DFT results

Compound	Symmetry	Case	Functional	Remark	Surface energy γ [J/m2]
Hg2ZnTe3 (11-20)	P3m1	9.0 Å slab	HSE	doubtful: it includes the strain energy of another functional's geometry	0.14